an O vacancy near the interface of amorphous HfO2 on amorphous In2O3, 6.5 Å into the amorphous In2O3 from interface 1; r2SCAN (remark: one site in one model; shallow levels aren't counted; a lower structure may be missing); most stable charge state over the full E_F range of the a-In₂O₃ bandgap: 2 e